Simulation summary

We ran LAK on r2SCAN geometries on an O atom (bonded to 2 In and 1 Zn; 3.62 Å from the defect) at interstitial H (charge +1; as a hydroxyl; nearest metals Ga at 2.3 Å, Zn at 2.3 Å, Ga at 2.4 Å, Ga at 2.5 Å and In at 2.8 Å) in amorphous In-Ga-Zn oxide (In:Ga:Zn = 1:4:1) (remark: such values missed their lab check; a learned potential made the glass) and found that its C_Q (e²qQ/h) of ¹⁷O is 4.61 MHz.
When one S atom captured by the Pt monovacancy in platinum dialuminide (Fm-3m) (S next to 8 Al, including the vacancy's formation, S taken from H2S with release of H2, removed Pt referred to the pure element) is calculated with RPBE on rescaled r2SCAN geometries (remark: not checked against measurements), the heat of solution without zero-point correction is 1.67 eV and the dissolution energy with r2SCAN zero-point correction is 1.56 eV.
We ran HSE06-D3(BJ)//r2SCAN+rVV10 on a neutral Ca atom on Al's site in pristine (11-20) facet of AlN (1.07 nm² cell) (remark: includes a rearrangement of the surface; its electronic state is in doubt; its k-points omit Γ, so the gap may be too wide) and found that its computed gap of the thin slab with its surface states (with Ca in the third atomic layer) is 0.99 eV, its highest occupied level of the slab (with Ca in the third atomic layer, relative to vacuum) is -6.30 eV, its lowest unoccupied level of the slab (with Ca in the third atomic layer, relative to vacuum) is -5.31 eV, its computed gap of the thin slab with its surface states (with Ca in the fifth atomic layer) is 0.48 eV, its highest occupied level of the slab (with Ca in the fifth atomic layer, relative to vacuum) is -6.18 eV and its lowest unoccupied level of the slab (with Ca in the fifth atomic layer, relative to vacuum) is -5.70 eV.
When (N<sub>2</sub>)_i in a-InGaO (In:Ga = 1:2) is calculated with HSE06 hybrid DFT (remark: a learned potential made the glass; not checked against measurements; a lower hop is often missed; one hop doesn't show how mobile it is), the σ of the lowest single-hop migration energy E<sub>m</sub> of N<sub>2</sub> over void-adjacent sites (q = 0) is 0.71 eV.
We ran HSE06 hybrid DFT on Mg substituting for Al near the a-Al<sub>2</sub>O<sub>3</sub>/a-InGa<sub>3</sub>Zn<sub>2</sub>O<sub>8</sub> interface (0.0 Å into the amorphous InGa3Zn2O8 from interface 1, at a site bonded to 5 O, Fermi level at the VBM of amorphous InGa3Zn2O8, against hcp Mg and fcc Al) (remark: one site in one model; a hybrid's energy for a metal is a doubtful reference; not checked against measurements) and found that its formation energy (q = +1) is 2.97 eV, its formation energy (q = 0) is 4.10 eV and its formation energy (q = -1) is 4.85 eV.
We ran harmonic transition-state theory on RPBE//rev-vdW-DF2 on the reaction (CH3)3CNH2* → CH3C(CH2)(CH3)NH2* + H* on Ru(0001) precovered with 7.9 NH per nm² (1.02 nm² cell) (remark: the layer rearranges into a higher form than its reference, and a lower one may exist; may be too fast, as any rise to the separated fragments isn't counted; the reactant is unbound in this method, so this means little) and found that its log10(k<sub>f</sub>/s⁻¹) at 200 °C is 1.2, its log10(k<sub>f</sub>/s⁻¹) at 300 °C is 3.2 and its log10(k<sub>f</sub>/s⁻¹) at 400 °C is 4.6.
We ran HSE06 ΔSCF on r2SCAN+rVV10 geometries on a Hf atom (bonded to 4 Cl, and to 2 S and Zn of the surface) of intact adsorbed HfCl4 on bare zinc-blende ZnS(110) (coverage 0.82 per nm²) (remark: its lab check passed, but had no case like this; its calibration, in a metal, may not carry over; less sure, as electrons probably drifted into a level that the hole pulls down; less sure for a transition metal in a compound) and found that its BE(Hf 4f7/2) relative to E<sub>vac</sub> of the surface prior to adsorption (single-line experimental calibration) is 22.80 eV.
When interstitial S diffusion in tantalum disilicide (P6<sub>2</sub>22) (at rest S takes a site of Si and pushes that atom out) is calculated with RPBE on rescaled r2SCAN geometries (remark: not checked against measurements; reaching this path from the most stable site may cost more), the [001] migration barrier ΔE<sub>mig</sub> without zero-point vibrational energy (ZPVE) is 0.63 eV and the migration energy E<sub>m</sub> along [001] including r2SCAN ZPE is 0.61 eV.